Simulation summary

Compound, Symmetry, System, Functional, Remark, net magnetic moment μ [μB per atom]
Ir-Ni-Au compound IrNi2Au, Pmmm, at a pressure of 3 GPa, DFT (PBE), doubtful, 0.2